| formula | space group | system | measured | method | remark | result |
|---|---|---|---|---|---|---|
| Zr4Si5Ge3 | Cm | - | - | GGA-PBEsol | - | mean interatomic distance between germanium and its 6 nearest neighbouring atoms 2.674 Å; mean interatomic distance between silicon and its 6 nearest neighbouring atoms 2.654 Å |
| zinc-blende AlP | F-43m | - | - | GGA-PBE | - | average volume per atom 20.9 Å³/atom |
| GeSiN2O | P21 | (001) facet, 14.4 Å film | - | GGA-PBEsol | - | electron affinity (EA) 3.77 eV |
| SnGe7 | R3m | substitutional Ga on the Ge site (site 6 of 7), 1 in 28 | - | PET-OMAD-S (machine-learned potential) | - | substitutional energy -0.07 eV |
| Ga3P2Bi | I-4m2 | neutral missing Ga atom (next to 2 Bi and 2 P), 30-atom cell | - | GGA-PBE | - | mean radial displacement of the defect's first coordination shell (positive outward) -0.284 Å; maximum host-atom displacement 0.484 Å |
| Ga2PSb | Pmn21 | (100) surface, 8.3 Å film | - | PBE+D3(BJ) | - | theoretical band gap E_g 1.28 eV |
| In3Ga3S3Te2Se | - | sheet | - | GGA-PBE | doubtful | ionization energy 5.56 eV |
| monoclinic HfO2 | - | (001) facet, 5.2 Å film | - | GGA-PBE | - | ionization energy 7.19 eV |
| Mg2SnO4 | Pbam | (100) facet, 10.4 Å film | - | HSE | - | ionization energy 7.67 eV |
| LiAl | I41/amd | under -0.75% of biaxial strain in the (001) plane | - | rev-vdW-DF2 | doubtful: the k-mesh, or the interpolation on it, may be too coarse | D(E) averaged from about 0.4 eV below to about 0.4 eV above E_F 0.150 states/eV per atom |
| NaLiMgC2O6 | R3 | - | - | WC | - | theoretical band gap E_g 4.23 eV |
| SnSiO4 | Cmmm | (010) facet, 15.9 Å film | - | PBE0@PBE | - | electron affinity (EA) 4.57 eV |
| Sn5PbC2Ge4 | C2 | - | - | GGA-PBEsol | - | D(E) averaged from about 0.4 eV below to about 0.4 eV above E_F 0.207 states/eV per atom; mixing enthalpy with respect to I-4m2 Sn3CGe2 and I-4m2 Pb3CGe2 2.957 meV per atom |
| MgZnSe2 | R-3m | (10-10) surface, 7.7 Å film | - | GGA-PBEsol | - | γ_surf 0.68 J m-2 |
| MgZn2O3 | Pmm2 | substitutional La on the Mg site, 1 in 8 | - | r²SCAN | - | substitutional energy 0.11 eV |
| PtTe | R-3m | sheet, 2 layers | - | rev-vdW-DF2 | - | average nearest-neighbour interatomic distance 2.623 Å; thickness excluding van der Waals radii 10.69 Å; mean interlayer spacing ⟨d⟩ 6.699 Å |
| SrCo2As2 | I4/mmm | neutral missing Co atom, 25-atom cell, from the pure elements | - | MACE-MPA-0 (machine-learned potential) | - | energy of formation 0.53 eV |
| InGaAlP3 | P3m1 | (11-20) facet, 4.0 Å film | - | HSE06@PBE | - | electron affinity (EA) 3.42 eV |
| Hf | Cmcm | - | - | GGA-PBE | - | D(E) averaged from about 0.4 eV below to about 0.4 eV above E_F 0.908 states/eV per atom; Drude ħω_p (rms average over x, y and z) 4.153 eV; direction-averaged ρλ 13.90 10⁻¹⁶ Ω m² |
| L12 Pt3Fe | Pm-3m | (111) facet, 4.5 Å film | - | MEAM (force field) | not the ground state | γ_surf 2.10 J m-2 |
| TiPtSi | F-43m | neutral Li in an interstitial position, 24-atom cell, from the pure elements | - | GGA-PBE | - | energy of formation 0.29 eV |
| PtZnGa2Al2 | R3m | (010) facet, 4.2 Å film | - | GGA-PBEsol | - | γ_surf 1.13 J m-2 |
| IrPdGe | P4/nmm | (100) facet, 9.6 Å film | - | SevenNet-l3i5 (machine-learned potential) | - | γ_surf 1.26 J m-2 |
| BaPbTiSnO6 | Pm | - | - | GGA-PBE | doubtful | hole effective mass (harmonic mean over directions) 1.482 m₀ |
| Si4GeC3 | P-43m | - | - | WC | doubtful | D(E) averaged from about 0.4 eV below to about 0.4 eV above E_F 0.099 states/eV per atom |
| Cu | Fm-3m | (110) surface, 5.0 Å film | Cu (Fm-3m): mean surface energy = 1.73 J/m² (at high temperature, in vacuum or inert gas, zero creep) | GGA-PBEsol | doubtful: it includes the strain energy of another functional's geometry | γ_surf 1.90 J m-2 |
| β-quartz GeO2 | - | - | GeO2 (amorphous, vitreous): density = 3.637 g/cm³ (298 K) | GGA-PBE | - | volumetric mass density 3.441 g/cm³; unit cell dimension a 5.426 Å; cell parameter along the c axis 5.941 Å |
| Ga2TeSe | P63mc | - | - | r2SCAN+D3(BJ) | doubtful | electron effective mass 0.14 m₀ |
| PtAuIn4 | R-3m | (11-20) surface, 9.3 Å film | - | GGA-PBEsol | doubtful | D(E) averaged from about 0.2 eV below to about 0.2 eV above E_F 0.518 states/eV per atom |
| Mo2S3Te | - | sheet | - | r²SCAN | doubtful | ionization energy 6.21 eV |
| NaZnF3 | Pm-3m | - | - | GGA-PBE | - | electron effective mass 0.46 m₀ |
| Co6Pd | C2/m | (100) facet, 12.6 Å film | - | GGA-PBE | - | D(E) averaged from about 0.2 eV below to about 0.2 eV above E_F 1.120 states/eV per atom; spin polarization ratio near the Fermi energy -72.15 %; maximum atom-resolved spin moment 1.960 μ_B |